Formula & Case & Method & Remark & m*_h,opt [mₑ] & Plasma energy E_p without background dielectric screening [eV] \\
\hline
SiGe (F-43m) with B on 0.926% of the Ge sites (2.2×10²⁰ cm⁻³) & ordered alloy, periodic array of neutral dopants, at the undoped r2SCAN lattice, no spin-orbit coupling & LAK on r²SCAN geometries & the same calculation in HSE06 missed its lab check & 0.307 & 0.988 \\
2H-MoS2 (P63/mmc) with 12.5% of the Mo atoms replaced by V (2.3×10²¹ cm⁻³) & bulk layered crystal, periodic array of neutral dopants, at the undoped r2SCAN+rVV10 lattice, no spin-orbit coupling & LAK on r²SCAN+rVV10 geometries & the same calculation in HSE06 missed its lab check; the band is ill-defined at some k-points & 0.969 & 1.81 \\
P63mc 4H-SiC with 2.08% B occupancy of the C sublattice (1.0×10²¹ cm⁻³) & periodic array of neutral dopants, site beside 4 Si (quasi-cubic), at the undoped r2SCAN lattice, site symmetry 3m, no spin-orbit coupling & LAK on r²SCAN geometries & the same calculation in HSE06 missed its lab check; another form is close in energy, and other methods may prefer it; the mass is rough, as the band is strongly mixed & 1.44 & 0.982 \\
2H-WS2 (P63/mmc) with V on 4.17% of the W sites (7.7×10²⁰ cm⁻³) & bulk layered crystal, periodic array of neutral dopants, at the undoped r2SCAN+rVV10 lattice, no spin-orbit coupling & r²SCAN on r²SCAN+rVV10 geometries & the same calculation in HSE06 missed its lab check & 0.822 & 1.13 \\
B-doped 3C-SiC (F-43m) with 6.25% of the C sites substituted (3.0×10²¹ cm⁻³) & periodic array of neutral dopants, at the undoped r2SCAN lattice, no spin-orbit coupling & r2SCAN & the same calculation in HSE06 missed its lab check; the mass is rough, as the band is strongly mixed & 0.728 & 2.39 \\
2H-MoSe2 (P63/mmc) with Ta on 3.12% of the Mo sites (5.0×10²⁰ cm⁻³) & bulk layered crystal, periodic array of neutral dopants, at the undoped r2SCAN+rVV10 lattice, no spin-orbit coupling & LAK on r²SCAN+rVV10 geometries & the same calculation in HSE06 missed its lab check; the sampled k-points may miss some valleys & 1.03 & 0.824 \\
gallium-doped silicon (Fd-3m) with a substitutional dopant concentration of 7.7×10²⁰ cm⁻³ (1.56 at.%) & periodic array of neutral dopants, at the undoped r2SCAN lattice, no spin-orbit coupling & HSE06 on r²SCAN geometries & this method missed its lab check & 0.369 & 1.70 \\
gallium-doped silicon (Fd-3m) with a substitutional dopant concentration of 2.3×10²⁰ cm⁻³ (0.463 at.%) & periodic array of neutral dopants, at the undoped r2SCAN lattice, no spin-orbit coupling & LAK on r²SCAN geometries & the same calculation in HSE06 missed its lab check & 0.364 & 0.932 \\
In-doped SiGe (F-43m, 8.7×10²⁰ cm⁻³, 3.7% of Ge sites substituted) & ordered alloy, periodic array of neutral dopants, at the undoped r2SCAN lattice, no spin-orbit coupling & r2SCAN & the same calculation in HSE06 missed its lab check & 0.330 & 1.90 \\
2H-stacked MoSe2 (P63/mmc) in which vanadium substitutes for 3.12% of the molybdenum atoms (impurity density 5.0×10²⁰ cm⁻³) & bulk layered crystal, periodic array of neutral dopants, at the undoped r2SCAN+rVV10 lattice, no spin-orbit coupling & r²SCAN on r²SCAN+rVV10 geometries & the same calculation in HSE06 missed its lab check; the sampled k-points may miss some valleys & 1.05 & 0.813 \\
2H-MoS2 (P63/mmc) with 6.25% of the S atoms replaced by P (2.3×10²¹ cm⁻³) & bulk layered crystal, periodic array of neutral dopants, at the undoped r2SCAN+rVV10 lattice, no spin-orbit coupling & HSE06 on r²SCAN+rVV10 geometries & this method missed its lab check & 0.852 & 1.93 \\
Tl-doped SiGe (F-43m, 6.25% of Ge sites substituted, 1.5×10²¹ cm⁻³) & ordered alloy, periodic array of neutral dopants, at the undoped r2SCAN lattice, no spin-orbit coupling & HSE06 on r²SCAN geometries & this method missed its lab check; the mass is rough, as the band is strongly mixed & 0.346 & 2.42 \\
Ga-doped SiGe (F-43m, 8.7×10²⁰ cm⁻³, 3.7% of Ge sites substituted) & ordered alloy, periodic array of neutral dopants, at the undoped r2SCAN lattice, no spin-orbit coupling & r2SCAN & the same calculation in HSE06 missed its lab check & 0.325 & 1.92 \\
P63mc 4H-SiC with 2.78% Ga occupancy of the Si sublattice (1.3×10²¹ cm⁻³) & periodic array of neutral dopants, site beside 4 C (hexagonal), at the undoped r2SCAN lattice, site symmetry 3m, no spin-orbit coupling & TASK on r²SCAN geometries & the same calculation in HSE06 missed its lab check; another form is close in energy, and other methods may prefer it; the mass is rough, as the band is strongly mixed & 1.08 & 1.31 \\
4H-SiC (P63mc) doped with 3.8×10²⁰ cm⁻³ B (0.781% of the Si sublattice) & periodic array of neutral dopants, site beside 4 C (hexagonal), at the undoped r2SCAN lattice, site symmetry 3m, no spin-orbit coupling & r2SCAN & the same calculation in HSE06 missed its lab check; another form is close in energy, and other methods may prefer it & 1.16 & 0.669 \\
B-doped 3C-SiC (F-43m) with 3.12% of the Si sites substituted (1.5×10²¹ cm⁻³) & periodic array of neutral dopants, at the undoped r2SCAN lattice, no spin-orbit coupling & HSE06 on r²SCAN geometries & this method missed its lab check & 0.677 & 1.75 \\
P63mc 4H-SiC with 2.08% Ga occupancy of the Si sublattice (1.0×10²¹ cm⁻³) & periodic array of neutral dopants, site beside 4 C (hexagonal), at the undoped r2SCAN lattice, site symmetry 3m, no spin-orbit coupling & r2SCAN & the same calculation in HSE06 missed its lab check; another form is close in energy, and other methods may prefer it & 1.21 & 1.07 \\
Ga-doped SiGe (F-43m, 3.7×10²⁰ cm⁻³, 1.56% of Si sites substituted) & ordered alloy, periodic array of neutral dopants, at the undoped r2SCAN lattice, no spin-orbit coupling & TASK on r²SCAN geometries & the same calculation in HSE06 missed its lab check & 0.278 & 1.35 \\
In-doped SiGe (F-43m, 8.7×10²⁰ cm⁻³, 3.7% of Si sites substituted) & ordered alloy, periodic array of neutral dopants, at the undoped r2SCAN lattice, no spin-orbit coupling & LAK on r²SCAN geometries & the same calculation in HSE06 missed its lab check; the mass is rough, as the band is strongly mixed & 0.355 & 1.84 \\
B-doped SiGe (F-43m, 6.25% of Si sites substituted, 1.5×10²¹ cm⁻³) & ordered alloy, periodic array of neutral dopants, at the undoped r2SCAN lattice, no spin-orbit coupling & TASK on r²SCAN geometries & the same calculation in HSE06 missed its lab check & 0.321 & 2.51 \\